DFT results

| crystal | symmetry | case | theory | remark | ΔH_f [eV per atom] | experiment |
|---|---|---|---|---|---|---|
| PbTiCSe | R3m | - | r2SCAN | doubtful: it includes the strain energy of another functional's geometry | -0.06 | - |
| MgSnO2 (magnesium tin oxide) | P4mm | - | SevenNet-0+D3(BJ) (machine-learned potential) | - | -1.81 | - |
| TaO2Br | P4/mmm | - | PBEsol | - | -2.13 | - |
| BaLa2ZrO6 (barium lanthanum zirconium oxide) | P21/c | - | r2SCAN | doubtful: it includes the strain energy of another functional's geometry | -3.47 | - |
| SnGeO4 | Imm2 | - | r2SCAN | - | -1.79 | - |
| In2PAs | Pmn21 | - | LDA | - | -0.21 | - |
| rock-salt AgBr | Fm-3m | - | PET-MAD-S 1.6 (machine-learned potential) | - | -0.54 | formation enthalpy -100.4 kJ/mol (298.15 K) |
| RuRh2Co3 intermetallic | P3m1 | - | MACE-MPA-0 (machine-learned potential) | - | 0.08 | - |
| BaSr2Hf3O9 (barium strontium hafnium oxide) | P-3m1 | - | AM05 | - | -3.54 | - |
| CoGe (cobalt germanide) | F-43m | - | PET-OMat-S (machine-learned potential) | - | 0.48 | - |
| KBiHf2O6 (potassium bismuth hafnium oxide) | P4/mmm | - | revTPSS | doubtful: it includes the strain energy of another functional's geometry | -2.65 | - |
| In5AlN6 (indium aluminum nitride) | P-4m2 | - | PBE+D3(BJ) | doubtful: it includes the strain energy of another functional's geometry | -0.19 | - |
| HgInGaS4 (mercury indium gallium sulfide) | Aem2 | - | PBEsol | - | -0.50 | - |
| SrPbTi2O6 (strontium lead titanium oxide) | I-42m | - | LDA | doubtful: it includes the strain energy of another functional's geometry | -3.10 | - |
| Ir2PtNi intermetallic | Pmmm | - | PBEsol | - | 0.08 | - |
| IrCu | R-3m | started as CuPt type | r2SCAN | doubtful: it includes the strain energy of another functional's geometry | 0.10 | - |
| cubic CdIn2S4 | - | - | LDA | - | -0.72 | - |
| AlPb intermetallic | R-3m | - | PET-OMAD-S (machine-learned potential) | - | 0.28 | - |
| In3GaAs2Sb2 | P-4m2 | - | MACE-MPA-0+D3(BJ) (machine-learned potential) | - | -0.12 | - |
| MgSn3O4 (magnesium tin oxide) | P4mm | - | LDA | doubtful: it includes the strain energy of another functional's geometry | -1.75 | - |
| InF3 | P321 | - | PBEsol | - | -2.48 | InF3 (R-3c): formation enthalpy -1189.9 kJ/mol (298 K) |
| Ge4SSe7 | C2 | - | LDA | - | -0.23 | - |
| VNbS4 (vanadium niobium sulfide) | - | freestanding sheet | LDA | - | -1.09 | - |
| NiSe (nickel selenide) | - | freestanding sheet | PBEsol | - | -0.16 | - |
| Ca3RhFeO6 (calcium rhodium iron oxide) | R-3c | - | PBE+U | - | -2.49 | - |
| Hf2MnCo intermetallic | I4mm | - | RPBE | doubtful: it includes the strain energy of another functional's geometry | -0.21 | - |
| Ga2AlAs3 (gallium aluminum arsenide) | P3m1 | - | SevenNet-l3i5 (machine-learned potential) | - | -0.40 | - |
| Ga2SbAs3 | Imm2 | - | PBE | - | -0.06 | - |
| gamma-CuTi-type ZrAg | - | - | optB88-vdW | doubtful: it includes the strain energy of another functional's geometry | -0.14 | - |
| InGaAsBi | Pmm2 | - | WC | - | -0.05 | - |
| WMo2ReS8 | P3m1 | - | PBE+D3(BJ) | - | -0.85 | - |
| SrGaAl2As (strontium gallium aluminum arsenide) | P3m1 | - | MACE-MPA-0 (machine-learned potential) | - | -0.41 | - |